Simulation summary

According to r2SCAN+rVV10, the reaction SiH2(NEt2)2 → SiH2(NEt2)* + NEt2* (dissociative adsorption) on bare β-Si3N4(0001) (cell area 1.50 nm²) (remark: not checked against measurements; other bonds change too) has an energy change on forming the product from the separated reactants of -5.58 eV.
According to optB88-vdW//rev-vdW-DF2, the reaction AlI* + H* → Al* + HI* on Al-terminated D023-ZrAl3(110) (remark: this method puts whole depositions too far uphill) has a reaction energy with each species adsorbed separately of 1.49 eV.
According to RPBE//rev-vdW-DF2, the elementary step SiH3CH3* → SiH2CH3* + H* on the Si termination of Mo3Si(110) at 7.4 nm⁻² Br precoverage (supercell area of 1.35 nm²) (remark: not checked against measurements) has a reaction energy with each species adsorbed separately of 1.03 eV.
At the RPBE//r2SCAN+rVV10 level, the ligand transfer F* + TiBr4 → Br* + TiFBr3, which hands Br to a top La atom (originally bonded to 9 F) on LaF3 (0001) (1.33 nm² supercell) (remark: not checked against measurements; other bonds change too) shows a net reaction energy including product desorption, relative to the separated reactants of -0.13 eV, an energy of the adsorbed product state with respect to the separated reactants of 0.12 eV and a product desorption energy of -0.25 eV.
According to optB88-vdW//rev-vdW-DF2, the reaction Al(C2H5)3Cl* → Al(C2H5)3* + Cl* on Al-terminated NiAl(100) (remark: this method puts whole depositions too far uphill) has a reaction energy with each species adsorbed separately of -0.02 eV.
At the HSE06-D3(BJ)//r2SCAN+rVV10 level, the reaction SnCl2(g) → SnCl2* (addition to dangling bonds; the Sn atom bridges the two sites) at the two atoms of one dimer (bare Ge and bare Ge) on otherwise chlorine-terminated Ge(001) 2x1 surface (2.56 nm² supercell) (remark: not checked against measurements) shows an E_rxn (product vs. separated reactants) of -1.06 eV.
According to rev-vdW-DF2//r2SCAN+rVV10, the ligand transfer F* + AlCl(CH3)2 → Cl* + AlF(CH3)2, which hands Cl to a top Zr atom (originally bonded to 5 F and 3 O; already with 2 Cl in place of as many F) on surface-fluorinated monoclinic ZrO2(-111) (F coverage: 18.0 atoms/nm²) (1.33 nm² supercell) (remark: not checked against measurements; the ligand ends on another atom; the starting surface has a lower form; the surface is metastable, as it has a lower form) has a net reaction energy including product desorption, relative to the separated reactants of 0.10 eV and a product desorption energy of 0.89 eV.
At the r2SCAN+rVV10//rev-vdW-DF2 level, the reaction CH2C* → CH2* + C* on Si-terminated HfSi(210) (axes b < c < a) (remark: not checked against measurements; the surface itself rearranges) shows a reaction energy with each species adsorbed separately of 0.62 eV.
At the HSE06-D3(BJ)//r2SCAN+rVV10 level, the reaction O-H* + O-SiMe(OMe)2* → (O)2SiMe(OMe)* + MeOH (later ligand exchange; following O-H* + SiMe(OMe)3 → O-SiMe(OMe)2* + MeOH; the grafted Si is bonded to one O of the surface) on amorphous SiO2 with a surface OH density of 4.1 nm⁻² (cell area 1.45 nm²) (remark: not checked against measurements; one patch of a glass that a learned potential made) shows an energy of reaction including desorption of the gaseous product of 0.69 eV, an energy of reaction to the adsorbed products, without desorption of 0.35 eV and a desorption energy of the gas-phase product of 0.34 eV.
At the RPBE//rev-vdW-DF2 level, dissociation of adsorbed CHCHCHCHCHCCHCH into adsorbed CHCHCHCHCCHCH and CH on Al/Cu-terminated η2-CuAl(001) (axis setting b < c < a) (remark: not checked against measurements) shows a reaction energy with each species adsorbed separately of 0.47 eV.
At the optB88-vdW//rev-vdW-DF2 level, the reaction Co(EtCp)2* → Co(cyclo[C(CHCH3)CHCHCHCH])(EtCp)* + H* on Co/Si-terminated CoSi2(110) (remark: this method puts whole depositions too far uphill) shows a reaction energy with each species adsorbed separately of 0.26 eV.
According to rev-vdW-DF2, the dissociation of adsorbed CH3CHCH into adsorbed CH3CCH and H on Ni/Si-terminated NiSi(010) (b < a < c setting) (remark: not checked against measurements) has a reaction energy with each species adsorbed separately of -0.14 eV.
According to RPBE//rev-vdW-DF2, the RuCl(CO)3* + AlH3Cl* → RuHCl(CO)3* + AlH2Cl* step on the (110) surface of RuAl with mixed Al/Ru termination (remark: this method puts whole depositions too far uphill) has a reaction energy with each species adsorbed separately of -0.52 eV.
At the r2SCAN+rVV10 level, the reaction SiH2Cl2(g) → SiH2Cl* + Cl* (dissociative adsorption; SiH2Cl goes to the N atom and Cl to the Al atom) at two bonded surface atoms (bare Al and bare N) on adsorbate-free AlN(10-10) (cell area 1.23 nm²) (remark: not checked against measurements; the path is probably at a poor site) shows an energy change on forming the product from the separated reactants of -3.59 eV.
At the r2SCAN+rVV10//rev-vdW-DF2 level, the reaction Ta(CH3)Cl2* → TaCl2* + CH3* on N-terminated ε-TaN(10-11) (remark: this method puts whole depositions too far uphill) shows a reaction energy with each species adsorbed separately of -0.17 eV.
At the RPBE//r2SCAN+rVV10 level, the ligand transfer F* + AlCl(CH3)2 → Cl* + AlF(CH3)2, which hands Cl to a top Al atom (originally bonded to 5 F; already with 1 Cl in place of as many F) on alpha-AlF3 (01-12), 5-fold coordinated site (1.92 nm² supercell) (remark: not checked against measurements; other bonds change too; the ligand ends on another atom) shows a net reaction energy including product desorption, relative to the separated reactants of 0.43 eV.